Relaxed structures from a DFT study of Zn on Al's site near the interface of amorphous Al2O3 on amorphous InGa3Zn2O8

They can include metastable forms and reference structures, such as a clean host or a free molecule. Learned potentials proposed many of the starting structures, and made any amorphous part.

A periodic cell (Al51Ga30In10O158Zn21, charge -1), relaxed in r2SCAN:
270
Lattice="11 0 0 0 11 0 0 0 25.3497" pbc="T T T"
O 7.928 9.501 0.189
Ga 8.311 3.884 0.252
O 0.227 9.951 0.273
In 2.525 3.999 0.491
Ga 5.476 5.628 0.624
Zn 3.572 0.775 0.692
Zn 7.6 0.386 0.795
Ga 9.573 9.102 0.956
Ga 3.157 7.452 1.128
O 5.904 7.462 1.061
O 8.927 5.424 1.196
O 3.645 5.647 1.153
In 10.9 6.185 1.232
O 5.674 2.951 1.28
O 1.342 7.799 1.255
O 8.962 2.772 1.617
O 2.853 2.342 1.707
Zn 10.915 2.87 1.712
O 3.249 10.184 1.738
O 0.333 0.961 1.785
Zn 1.38 9.972 1.914
O 6.266 0.189 2.211
O 8.961 10.53 2.21
O 0.771 4.484 2.326
O 9.805 7.785 2.346
O 5.968 5.486 2.624
Ga 5.98 1.923 2.661
Zn 8.234 6.348 2.787
O 3.878 7.907 2.783
Ga 5.623 7.277 3.112
Ga 10.245 0.384 3.202
Zn 8.602 3.609 3.268
Ga 2.773 2.017 3.487
O 7.297 7.895 3.484
Ga 3.819 9.874 3.459
In 7.282 9.929 3.547
O 0.336 9.844 3.626
Zn 4.795 4.519 3.721
O 4.601 2.481 3.896
O 1.002 6.739 3.909
Ga 10.723 8.059 3.943
O 7.223 2.351 3.981
O 2.787 0.339 4.132
Ga 1.262 4.835 4.074
O 9.977 1.859 4.3
O 8.721 5.158 4.306
Zn 2.877 7.109 4.393
O 5.372 9.84 4.45
O 1.677 2.926 4.607
O 3.127 5.122 4.611
O 8.638 10.675 4.994
O 4.996 7.217 5.051
O 2.902 8.929 5.077
Zn 1.553 10.328 5.149
Ga 8.31 1.511 5.263
O 5.923 4.269 5.545
Ga 5.509 2.462 5.55
O 10.081 8.005 5.646
Zn 10.729 2.924 5.836
O 0.543 4.723 5.838
Ga 4.592 8.853 5.956
O 6.673 1.198 6.229
In 7.826 4.979 6.207
Zn 4.841 5.832 6.307
O 8.787 2.867 6.524
In 2.467 3.857 6.495
Zn 10.758 6.337 6.595
O 4.07 2.437 6.741
In 9.134 9.549 6.717
O 0.54 10.301 6.738
O 4.538 10.442 7.024
O 7.098 9.156 7.234
O 0.965 2.463 7.445
Ga 6.312 10.8 7.414
O 9.194 5.751 7.495
O 1.353 7.039 7.494
O 6.312 6.016 7.6
Zn 1.528 0.602 7.741
O 3.682 5.09 7.704
O 4.221 8.042 7.784
Ga 0.869 8.732 7.78
O 8.848 0.237 8.115
Ga 4.444 1.9 8.449
In 8.018 2.204 8.475
O 10.127 8.816 8.485
Zn 2.914 6.693 8.685
Ga 3.865 9.762 8.686
O 6.111 1.138 8.758
In 6.184 7.806 8.757
O 3.131 0.733 8.894
Ga 5.418 4.825 8.875
O 2.036 9.504 8.926
O 7.105 3.995 9.032
Ga 0.36 2.734 9.201
Zn 8.766 5.119 9.244
O 9.639 3.218 9.542
O 4.491 3.292 9.646
O 0.239 0.881 9.745
O 5.482 9.668 9.662
O 1.605 3.949 9.828
Ga 9.582 10.938 9.818
O 4.856 6.284 9.938
Ga 9.507 7.888 9.927
O 7.781 7.298 9.975
Zn 1.899 0.025 10.353
O 10.056 6.213 10.403
Zn 6.295 0.213 10.586
O 8.201 0.999 10.598
O 2.128 6.905 10.629
Ga 3.082 3.336 10.811
O 9.794 9.462 10.998
In 0.751 5.385 11.195
O 2.996 9.803 11.325
O 2.458 1.739 11.506
In 9.162 2.592 11.673
Zn 7.85 6.292 11.725
Ga 4.434 6.354 11.737
Ga 2.203 8.284 11.883
O 3.54 4.659 12.036
O 5.313 1.021 12.065
O 0.007 3.519 12.073
O 8.194 4.442 12.135
O 6.081 6.884 12.4
Zn 3.661 0.179 12.513
O 10.288 1.042 12.811
Ga 1.06 1.548 12.76
Ga 9.859 9.1 12.849
O 3.506 7.464 12.963
O 8.513 7.82 12.969
O 0.642 8.33 12.993
O 0.674 5.645 13.3
Ga 6.191 1.858 13.402
O 1.957 0.052 13.487
Ga 6.749 8.225 13.523
O 8.034 2.102 13.627
O 5.99 3.667 13.682
Al 0.171 4.057 13.846
Zn 4.106 4.121 13.763
Al 7.837 4.08 13.827
O 6.591 10.022 13.769
O 1.391 2.777 14.033
Al 0.729 7.067 14.277
O 9.725 10.013 14.442
Ga 9.461 0.933 14.575
O 9.548 4.014 14.585
O 7.512 5.6 14.784
Al 3.766 7.496 14.787
O 4.218 5.699 15.01
O 5.538 1.351 15.116
O 5.779 7.609 15.081
O 3.4 9.295 15.082
Al 2.034 10.47 15.118
O 2.121 6.821 15.275
O 10.362 7.284 15.334
Al 6.505 10.834 15.303
O 3.326 3.429 15.518
Al 5.894 5.785 15.615
Al 8.798 6.493 15.714
Al 1.525 2.506 15.809
O 8.095 0.362 15.912
O 10.582 1.9 15.872
O 0.855 4.296 15.852
Al 2.557 5.138 15.862
O 2.341 0.941 16.038
Al 9.982 8.996 15.956
O 0.719 9.656 16.029
O 8.296 8.214 16.078
Al 4.837 2.694 16.159
Al 9.879 3.569 16.373
O 5.867 4.123 16.476
O 5.777 9.802 16.508
Al 6.626 8.212 16.731
Al 4.112 9.349 16.72
O 8.174 2.868 16.942
O 9.062 5.185 16.914
O 4.13 7.645 17.042
O 6.751 6.376 17.162
Al 7.397 4.422 17.342
Al 8.062 1.208 17.473
O 4.399 1.936 17.65
O 2.666 5.303 17.611
O 2.98 10.188 17.654
O 1.647 2.575 17.761
Al 1.218 9.624 17.757
Al 2.773 1.019 17.904
O 10.273 9.125 18.092
O 10.421 3.469 18.192
Al 2.951 6.978 18.168
O 1.487 7.959 18.218
O 6.633 0.62 18.332
Al 1.304 4.336 18.374
O 9.462 0.815 18.486
Al 0.028 1.805 18.54
O 6.943 8.55 18.453
O 1.014 0.214 18.571
O 0.223 5.729 18.589
Al 7.343 6.842 18.922
Al 9.564 5.057 18.963
Al 10.854 7.437 18.957
O 7.616 4.778 19.057
O 9.092 6.87 19.081
Al 5.22 1.565 19.203
Al 6.482 10.071 19.381
Al 9.545 10.244 19.354
O 3.481 0.94 19.661
O 4.85 9.346 19.726
O 3.507 6.822 19.816
O 6.017 6.432 20.034
O 5.991 2.936 20.112
O 1.999 4.245 20.095
O 0.598 1.9 20.24
O 8.05 10.063 20.247
Al 1.129 0.141 20.471
Al 6.246 4.705 20.49
O 5.797 0.489 20.625
O 2.257 9.717 20.631
O 9.904 4.691 20.678
O 0.302 7.502 20.673
Al 5.006 7.813 20.69
O 10.572 10.324 20.746
Al 3.912 10.514 20.694
Al 3.018 5.514 20.875
Al 1.397 3.029 21.276
Al 6.625 1.872 21.494
O 4.466 4.702 21.506
Al 0.112 5.842 21.553
Al 1.841 8.133 21.577
O 6.383 8.47 21.664
O 7.308 4.8 21.894
Al 7.692 9.533 21.92
O 8.327 2.3 21.971
O 1.856 6.236 21.976
O 3.73 8.042 22.012
Al 8.953 4.199 22.151
O 1.129 0.413 22.257
O 2.797 2.458 22.262
O 0.484 3.956 22.427
O 4.007 10.914 22.495
Al 10.724 10.193 22.573
Al 4.215 3.428 22.726
O 9.218 9.067 22.69
O 9.851 6.059 22.764
O 7.167 0.053 22.866
O 5.69 2.477 22.869
O 0.911 8.85 23.044
Al 2.585 0.835 23.064
Zn 6.629 5.792 23.339
Al 8.488 1.305 23.459
Al 9.304 7.492 23.559
Al 5.454 10.819 23.567
Al 4.255 7.914 23.673
O 10.035 0.488 23.829
O 9.285 3.808 23.955
Al 0.051 3.976 24.1
O 5.003 6.408 24.131
O 7.683 7.225 24.12
O 5.447 9.167 24.198
O 4.059 3.524 24.473
O 2.118 0.592 24.709
O 2.88 8.152 24.748
Al 1.053 8.463 24.814
O 5.108 0.898 24.888
O 7.586 1.879 24.872
Al 5.747 2.635 24.862
O 6.631 4.459 24.956
O 0.948 5.183 25.013
O 10.325 7.727 24.995
O 0.478 2.607 25.118
Al 6.718 8.303 25.108
Al 0.398 0.79 25.206

A periodic cell (Al51Ga30In10O158Zn21, charge +1), relaxed in r2SCAN:
270
Lattice="11 0 0 0 11 0 0 0 25.3497" pbc="T T T"
Ga 8.353 4.062 0.135
O 5.588 7.02 0.179
O 7.946 9.521 0.233
In 2.432 3.873 0.331
O 0.331 10.031 0.311
Zn 3.596 0.792 0.719
Zn 7.638 0.447 0.796
Ga 5.454 5.009 0.891
Ga 9.631 9.197 0.971
O 3.631 5.46 1.1
O 8.959 5.569 1.103
Ga 3.227 7.273 1.066
O 5.634 3.092 1.254
In 10.962 6.257 1.321
O 1.448 7.812 1.295
O 8.868 2.929 1.54
Zn 10.816 2.99 1.621
O 0.311 1.122 1.731
O 2.899 2.367 1.701
O 3.31 10.209 1.767
Zn 1.463 9.865 1.932
O 6.269 0.333 2.197
O 9.007 10.635 2.181
O 0.66 4.525 2.392
O 9.805 7.894 2.391
Ga 5.998 2.056 2.667
O 5.927 5.545 2.669
Zn 8.262 6.501 2.693
O 3.95 7.819 2.696
O 7.071 8.061 2.682
Ga 10.319 0.479 3.167
Zn 8.569 3.784 3.205
Ga 5.586 7.278 3.351
In 7.304 9.988 3.439
Ga 2.779 2.07 3.476
Ga 3.887 9.955 3.469
O 0.39 9.922 3.618
Zn 4.743 4.588 3.85
O 7.271 2.486 3.921
O 4.612 2.558 3.885
O 0.916 6.777 3.889
Ga 10.71 8.16 3.985
Ga 1.23 4.854 4.105
O 2.877 0.406 4.174
O 8.586 5.344 4.248
O 9.992 1.89 4.32
Zn 2.765 7.183 4.269
O 5.451 9.749 4.399
O 1.737 3.002 4.619
O 3.094 5.277 4.636
O 8.594 10.697 4.941
O 2.989 8.938 4.985
Ga 8.278 1.556 5.196
O 5.237 7.229 5.161
Zn 1.634 10.375 5.158
Ga 5.432 2.493 5.589
O 5.856 4.299 5.571
O 10.002 8.051 5.645
O 0.482 4.744 5.844
Zn 10.654 2.955 5.886
Ga 4.637 8.855 5.975
O 6.614 1.195 6.11
In 7.761 5.035 6.19
Zn 4.75 5.862 6.384
O 8.702 2.918 6.485
In 2.389 3.879 6.565
Zn 10.712 6.375 6.603
In 9.088 9.609 6.698
O 0.571 10.316 6.703
O 4.009 2.464 6.766
O 4.504 10.463 6.977
O 7.051 9.185 7.2
O 0.911 2.481 7.448
Ga 6.28 10.84 7.36
O 9.141 5.784 7.47
O 1.307 7.085 7.469
O 6.271 6.013 7.63
O 3.599 5.117 7.737
Zn 1.489 0.624 7.768
O 4.203 8.052 7.751
Ga 0.835 8.775 7.791
O 8.844 0.289 8.053
Ga 4.42 1.924 8.468
In 8.008 2.235 8.461
O 10.089 8.907 8.493
O 6.103 1.168 8.701
Zn 2.862 6.732 8.695
Ga 3.842 9.791 8.661
In 6.163 7.825 8.768
O 3.121 0.74 8.899
Ga 5.423 4.841 8.932
O 2.024 9.513 8.933
O 7.099 4.009 9.083
Ga 0.344 2.743 9.23
Zn 8.751 5.138 9.229
O 9.618 3.226 9.514
O 5.459 9.694 9.624
O 0.241 0.874 9.706
O 4.485 3.31 9.662
O 1.616 3.958 9.795
Ga 9.587 10.915 9.752
O 4.838 6.312 9.947
Ga 9.488 7.912 9.92
O 7.768 7.313 9.969
O 10.057 6.231 10.342
Zn 1.896 0.039 10.377
O 8.198 0.973 10.546
Zn 6.288 0.219 10.557
O 2.103 6.94 10.602
Ga 3.069 3.349 10.823
O 9.8 9.473 10.988
In 0.752 5.415 11.136
O 2.993 9.813 11.336
O 2.447 1.759 11.53
In 9.125 2.557 11.639
Zn 7.857 6.28 11.722
Ga 4.445 6.35 11.752
O 10.995 3.502 11.946
Ga 2.206 8.29 11.887
O 5.312 1.017 12.043
O 3.523 4.672 12.04
O 8.236 4.437 12.143
O 6.093 6.865 12.4
Zn 3.673 0.17 12.529
O 10.294 1.084 12.825
Ga 1.075 1.559 12.806
Ga 9.864 9.085 12.827
O 8.518 7.809 12.947
O 3.502 7.451 12.959
O 0.648 8.316 12.992
O 0.619 5.624 13.256
Ga 6.182 1.856 13.386
O 1.958 0.068 13.504
Ga 6.756 8.215 13.512
O 8.027 2.095 13.614
O 5.989 3.667 13.653
Al 0.057 4.031 13.657
Zn 4.106 4.117 13.761
Al 7.838 4.059 13.825
O 6.588 10.01 13.753
O 1.294 2.85 14.076
Al 0.721 7.03 14.255
O 9.737 10.01 14.409
Ga 9.461 0.932 14.576
O 9.569 3.996 14.589
O 7.523 5.574 14.781
Al 3.756 7.464 14.787
O 4.227 5.677 15.016
O 5.535 1.339 15.097
O 5.786 7.589 15.066
O 3.362 9.265 15.063
Al 2 10.445 15.125
O 2.109 6.754 15.252
O 10.357 7.258 15.311
Al 6.506 10.826 15.285
O 3.314 3.401 15.504
Al 5.904 5.756 15.606
Al 8.802 6.465 15.72
Al 1.481 2.479 15.848
O 8.103 0.333 15.9
O 10.578 1.87 15.897
Al 2.577 5.102 15.89
Al 9.972 8.971 15.895
O 2.317 0.913 16.041
O 8.3 8.198 16.063
O 0.691 9.628 16.051
Al 4.827 2.669 16.151
O 0.882 4.25 16.16
Al 9.918 3.557 16.398
O 5.874 4.09 16.469
O 5.765 9.797 16.486
Al 6.614 8.198 16.691
Al 4.098 9.343 16.681
O 8.194 2.832 16.921
O 9.077 5.159 16.916
O 4.14 7.641 17.016
O 6.767 6.352 17.145
Al 7.419 4.376 17.322
Al 8.093 1.178 17.462
O 4.387 1.89 17.634
O 2.73 5.299 17.631
O 2.973 10.144 17.661
O 1.635 2.491 17.814
Al 1.194 9.574 17.784
Al 2.756 0.973 17.908
Al 2.982 6.97 18.16
O 1.496 7.911 18.244
O 10.293 9.073 18.173
O 6.651 0.593 18.321
O 10.383 3.423 18.26
Al 1.289 4.312 18.251
O 6.944 8.533 18.412
O 9.451 0.764 18.527
O 1.009 0.162 18.612
Al 0.026 1.769 18.591
O 0.223 5.682 18.671
Al 7.356 6.828 18.869
O 7.623 4.706 19.047
Al 9.564 5.009 19.02
Al 10.853 7.399 18.993
O 9.085 6.822 19.108
Al 5.21 1.519 19.172
Al 6.512 10.052 19.33
Al 9.55 10.192 19.396
O 3.502 0.875 19.663
O 3.566 6.82 19.805
O 4.95 9.29 19.836
O 2.044 4.205 20.026
O 6.05 6.395 19.994
O 5.979 2.892 20.086
O 0.601 1.861 20.291
O 8.03 9.931 20.274
Al 6.253 4.66 20.418
Al 1.14 0.106 20.489
O 5.812 0.445 20.606
O 2.276 9.673 20.648
O 0.273 7.475 20.721
Al 5.015 7.725 20.683
Al 3.932 10.466 20.712
O 9.833 4.71 20.792
Al 3.042 5.469 20.796
O 10.566 10.322 20.794
Al 1.468 3.02 21.232
Al 6.618 1.814 21.425
O 4.506 4.705 21.477
Al 0.187 5.784 21.576
Al 1.839 8.097 21.575
O 6.487 8.145 21.832
O 8.312 2.214 21.92
O 7.255 4.769 21.882
O 1.944 6.244 21.914
Al 7.724 9.403 21.945
O 3.783 8.055 22.016
Al 8.821 3.991 22.081
O 2.865 2.422 22.209
O 1.18 0.361 22.282
O 0.647 4.016 22.387
O 4.041 10.868 22.536
Al 10.77 10.184 22.6
Al 4.266 3.406 22.667
O 9.278 9.036 22.716
O 5.696 2.363 22.828
O 7.211 10.966 22.839
Zn 6.765 6.301 22.873
O 10.242 6.062 23.04
Al 2.624 0.845 23.058
O 0.946 8.825 23.082
Al 8.504 1.224 23.431
Al 9.509 7.506 23.623
Al 5.518 10.946 23.575
Al 4.255 8.199 23.658
O 10.072 0.49 23.843
O 9.279 3.82 23.843
Al 0.015 4.3 23.981
O 5.138 6.676 24.132
O 7.855 7.237 24.123
O 5.539 9.286 24.228
O 4.122 3.57 24.41
O 2.16 0.731 24.716
O 7.585 1.832 24.804
Al 5.824 2.648 24.78
O 2.936 8.194 24.782
O 5.128 0.96 24.929
O 6.639 4.428 24.868
Al 1.116 8.509 24.858
O 0.486 2.79 25.033
Al 6.832 8.327 25.012
O 0.994 5.312 25.061
O 10.391 7.835 25.107
Al 0.438 0.911 25.201

A periodic cell (Al51Ga30In10O158Zn21, charge +1), relaxed in r2SCAN:
270
Lattice="11 0 0 0 11 0 0 0 25.3497" pbc="T T T"
O 5.568 6.973 0.177
O 7.862 9.457 0.216
In 2.357 3.891 0.345
Ga 8.335 3.982 0.299
O 0.26 10.051 0.265
Zn 7.535 0.38 0.643
Zn 3.574 0.798 0.713
Ga 5.372 4.995 0.931
Ga 9.57 9.185 0.949
O 3.561 5.472 1.118
Ga 3.147 7.289 1.071
O 5.665 3.095 1.243
O 8.905 5.546 1.151
In 10.909 6.271 1.319
O 1.381 7.854 1.28
Zn 10.83 2.974 1.646
O 2.909 2.377 1.7
O 8.876 2.863 1.667
O 3.262 10.202 1.74
O 0.32 1.096 1.754
Zn 1.396 9.942 1.9
O 6.253 0.34 2.149
O 8.964 10.625 2.133
O 0.645 4.535 2.388
O 9.767 7.884 2.384
Ga 5.995 2.049 2.665
O 5.874 5.542 2.688
O 3.907 7.827 2.692
Zn 8.232 6.469 2.753
O 7.064 8.034 2.752
Ga 10.249 0.473 3.154
Zn 8.617 3.712 3.339
Ga 5.543 7.285 3.357
Ga 3.838 9.933 3.444
In 7.271 9.996 3.404
Ga 2.767 2.064 3.471
O 0.343 9.929 3.61
O 4.601 2.551 3.882
Zn 4.724 4.581 3.893
O 0.898 6.779 3.882
O 7.216 2.46 3.98
Ga 10.689 8.162 3.968
Ga 1.211 4.853 4.105
O 2.846 0.395 4.153
O 9.948 1.903 4.313
O 8.58 5.319 4.301
Zn 2.741 7.18 4.3
O 5.413 9.75 4.368
O 1.716 2.995 4.611
O 3.067 5.27 4.658
O 8.587 10.683 4.913
O 2.954 8.944 4.993
Zn 1.592 10.382 5.14
Ga 8.258 1.525 5.234
O 5.176 7.233 5.165
Ga 5.45 2.476 5.579
O 5.843 4.295 5.597
O 9.997 8.046 5.638
O 0.468 4.737 5.844
Zn 10.647 2.946 5.896
Ga 4.611 8.872 5.967
O 6.61 1.171 6.151
In 7.744 5.025 6.238
Zn 4.735 5.872 6.406
O 8.7 2.902 6.504
In 2.39 3.876 6.555
Zn 10.7 6.372 6.593
In 9.076 9.599 6.688
O 0.547 10.32 6.7
O 4.012 2.461 6.755
O 4.504 10.462 6.983
O 7.047 9.168 7.198
O 0.913 2.478 7.449
Ga 6.279 10.819 7.412
O 9.142 5.79 7.493
O 1.293 7.085 7.468
O 6.262 6.016 7.639
Zn 1.488 0.616 7.767
O 3.587 5.115 7.752
O 4.192 8.051 7.764
Ga 0.822 8.776 7.781
O 8.825 0.273 8.057
Ga 4.417 1.926 8.459
In 8.008 2.224 8.482
O 10.08 8.912 8.499
O 6.098 1.176 8.724
Zn 2.846 6.733 8.698
Ga 3.834 9.787 8.665
In 6.162 7.823 8.774
O 3.122 0.739 8.895
Ga 5.423 4.839 8.945
O 2.011 9.521 8.92
O 7.106 4.012 9.073
Ga 0.353 2.737 9.235
Zn 8.768 5.121 9.245
O 9.627 3.221 9.525
O 5.476 9.712 9.6
O 0.243 0.865 9.704
O 4.487 3.307 9.662
O 1.62 3.952 9.81
Ga 9.594 10.899 9.752
Ga 9.485 7.911 9.925
O 4.86 6.312 9.966
O 7.761 7.33 9.991
Zn 1.902 0.028 10.374
O 10.044 6.229 10.369
Zn 6.301 0.225 10.566
O 8.214 0.97 10.552
O 2.103 6.935 10.605
Ga 3.076 3.343 10.832
O 9.81 9.462 11.001
In 0.75 5.414 11.145
O 3.019 9.793 11.314
O 2.463 1.739 11.52
In 9.148 2.55 11.656
Zn 7.886 6.267 11.725
Ga 4.484 6.338 11.772
Ga 2.234 8.276 11.897
O 10.999 3.514 11.962
O 3.564 4.658 12.049
O 5.341 1.009 12.066
O 8.225 4.418 12.156
O 6.126 6.834 12.439
Zn 3.701 0.147 12.515
O 10.322 1.058 12.819
Ga 1.102 1.52 12.804
Ga 9.891 9.064 12.839
O 3.539 7.444 12.972
O 8.556 7.776 12.974
O 0.678 8.307 13.006
O 0.673 5.624 13.266
Ga 6.216 1.839 13.412
O 1.992 0.029 13.491
Ga 6.798 8.177 13.549
O 8.063 2.08 13.628
O 6.022 3.643 13.72
Al 0.117 4.03 13.677
Zn 4.147 4.113 13.766
Al 7.862 4.053 13.849
O 6.606 9.971 13.77
O 1.353 2.827 14.041
Al 0.755 7.025 14.276
O 9.755 9.984 14.424
Ga 9.489 0.902 14.575
O 9.605 4.014 14.581
O 7.544 5.55 14.837
Al 3.802 7.455 14.809
O 4.278 5.665 15.045
O 5.569 1.318 15.117
O 5.839 7.556 15.123
O 3.414 9.255 15.079
Al 2.045 10.428 15.122
O 2.154 6.757 15.261
O 10.39 7.242 15.337
Al 6.53 10.801 15.294
O 3.362 3.389 15.496
Al 5.942 5.721 15.695
Al 8.835 6.447 15.738
Al 1.538 2.482 15.814
O 8.128 0.303 15.902
O 10.622 1.862 15.863
Al 2.622 5.097 15.877
Al 9.998 8.96 15.928
O 2.345 0.91 16.016
O 0.726 9.616 16.04
O 0.931 4.253 16.075
O 8.323 8.168 16.094
Al 4.865 2.655 16.163
Al 9.944 3.53 16.35
O 5.794 9.787 16.506
O 5.908 4.064 16.569
Al 6.641 8.189 16.714
Al 4.127 9.339 16.713
O 8.238 2.818 16.853
O 9.101 5.138 16.944
O 4.168 7.634 17.036
O 6.817 6.3 17.262
Al 8.09 1.183 17.443
Al 7.465 4.308 17.431
O 4.38 1.891 17.635
O 2.771 5.289 17.618
O 2.983 10.166 17.645
O 1.676 2.507 17.777
Al 1.223 9.598 17.769
Al 2.764 0.986 17.891
O 10.284 9.091 18.135
O 10.473 3.45 18.181
Al 1.325 4.324 18.222
Al 2.987 6.967 18.16
O 6.644 0.661 18.315
O 1.528 7.956 18.268
O 6.947 8.58 18.43
O 9.472 0.811 18.484
Al 0.058 1.784 18.532
O 0.285 5.764 18.504
O 1.002 0.179 18.581
Al 9.679 5.063 18.821
Al 7.349 6.943 18.941
Al 10.867 7.438 18.963
O 9.074 6.804 19.059
Al 5.166 1.577 19.196
O 7.908 4.332 19.186
Al 6.456 10.101 19.327
Al 9.543 10.246 19.36
O 3.413 0.917 19.663
O 4.846 9.302 19.701
O 3.558 6.796 19.806
O 6.026 6.325 19.941
O 1.992 4.254 20.032
O 5.857 2.925 20.167
O 8.018 10.07 20.221
O 0.569 1.896 20.251
Al 1.121 0.14 20.466
O 5.698 0.437 20.536
Al 5.901 4.674 20.6
O 9.965 4.745 20.61
O 2.227 9.694 20.637
O 0.215 7.479 20.701
Al 5.011 7.774 20.651
Al 3.891 10.48 20.662
Al 2.936 5.535 20.835
O 10.548 10.345 20.765
Al 8.488 3.902 20.96
Al 1.407 3.049 21.23
Al 6.587 1.602 21.592
O 4.365 4.757 21.588
Al 0.125 5.79 21.59
Al 1.763 8.152 21.577
O 6.436 8.34 21.618
O 8.299 2.274 21.772
O 7.205 4.758 21.774
Al 7.649 9.54 21.892
O 1.862 6.307 21.953
O 3.742 8.061 21.98
O 2.801 2.443 22.224
O 1.119 0.412 22.256
O 0.615 4.048 22.397
O 3.971 10.889 22.5
Al 10.683 10.287 22.592
O 6.96 0.052 22.682
Al 4.178 3.399 22.73
O 9.19 9.148 22.729
O 5.665 2.462 22.851
Al 2.568 0.847 23.04
O 10.173 6.055 23.053
O 0.855 8.878 23.064
Zn 6.939 5.664 23.381
Al 8.842 1.969 23.533
Al 9.457 7.558 23.554
Al 4.21 8.084 23.625
Al 5.416 10.86 23.561
O 10.081 0.699 23.839
O 9.28 3.653 24.047
Al 10.914 4.391 23.951
O 7.803 7.216 24.012
O 5.137 6.594 24.128
O 5.46 9.212 24.194
O 4.094 3.574 24.47
O 2.144 0.711 24.705
O 2.873 8.125 24.737
O 7.559 1.884 24.781
Al 5.798 2.609 24.766
Al 1.051 8.52 24.834
O 5.118 0.918 24.915
O 6.648 4.446 24.908
Al 6.778 8.27 24.923
O 0.527 2.814 25.076
O 0.923 5.351 25.058
O 10.317 7.843 25.075
Al 0.431 0.937 25.201
